cubic carbon (C) in Fd-3m, Mg$_\text{C}$–S$_\text{C}$, charge -1, spin 1/2, about Cs symmetry, nucleus: C with 3 C at 1.50 to 1.52 Å and 1 S at 1.84 Å, 1.84 Å from the atom with the most spin; HSE06 hybrid DFT (remark: this charge is never the stable one; probably depends on the cell's size); isotropic HFCC for ¹³C 191 MHz; ¹³C anisotropic hyperfine parameter b (A∥ = a + 2b) 17.8 MHz; site spin magnetisation (Voronoi-cell integration) 0.167 electrons; spin-up minus spin-down s occupation in the atom's PAW sphere 0.027 electrons; p-orbital spin population in the atom's PAW sphere 0.099 electrons
4H-SiC in P63mc, Mg on Si's site next to Mg on Si's site, 4H polytype, charge 0, spin 2, on the hexagonal site of Si and the quasi-cubic site of Si, about C1 symmetry, nucleus: C with 3 Si at 1.84 to 1.85 Å and 1 Mg at 2.11 Å, 3.25 Å from the atom with the most spin; r2SCAN on HSE06 geometries (remark: a state with opposed spins is lower; the ground state is unsure; in a test radical the isotropic part was over 25% off the all-electron value); isotropic HFCC for ¹³C 11.3 MHz; ¹³C anisotropic hyperfine parameter b (A∥ = a + 2b) 5.52 MHz